DFT results

According to PET-OMat-S (machine-learned potential), Ir4Zn5 intermetallic (I4/mmm) has a bulk elastic modulus of 179 GPa. According to PBEsol, scandium lead bismuth oxide (ScPb2BiO6) (P21/c) has a S-wave velocity of the polycrystalline material of 2.554 km/s and a Debye temperature from elastic constants of 353.6 K. At the HSE06 level, a neutral copper vacancy (V_{Cu}) (site 1 of 4) in Cu9ZnGa2 intermetallic (P4/mmm) (48-atom cell) shows a N(E) within ~0.4 eV of EF of 0.216 states/eV per atom. According to BEEF-vdW, the (110) face of Ti4Rh5Al intermetallic (P4/mmm) (6.2 Å film) (remark: doubtful: it includes the strain energy of another functional's geometry) has a surface energy γ of 1.9 J m-2. At the PET-OMat-S (machine-learned potential) level, a neutral scandium vacancy (V_{Sc}) (next to 12 Fe, 1 Sc and 3 Ti) in Sc3TiFe8 intermetallic (R3m) (36-atom cell, from the pure elements) shows an E_form of 3.4 eV. At the r2SCAN level, a neutral Ge vacancy (9-fold site) in BaPd6Ge4 (P-6m2) (33-atom cell, from the pure elements) shows an E_form of 1.8 eV. At the SevenNet-l3i5 (machine-learned potential) level, CoNiCu2 intermetallic (P-6m2) shows a formation energy of 0.1 eV atom⁻¹. According to MACE-MPA-0 (machine-learned potential), Pd4Cd4Ag intermetallic (Imm2) has an atomic volume of 18 Å³ per atom. At the HSE06 level, a tin dopant on an aluminum site (Sn_{Al}) in Heusler NbRu2Al (1 in 8) shows a N(E) within ~0.4 eV of EF of 0.215 states/eV per atom. According to HSE12, the (10-10) surface of Hf2As (P-62m) (6.2 Å film) has a calculated VBM–CBM gap of 0.0 eV. According to r2SCAN+rVV10, Cd substituting for Co in TiCoSi (P-62m) (1 in 9) (remark: doubtful: it includes the strain energy of another functional's geometry) has a ΔE_sub of 2.1 eV. At the r2SCAN level, LuRhSn intermetallic (P-62m) shows a calculated VBM–CBM gap of 0.0 eV.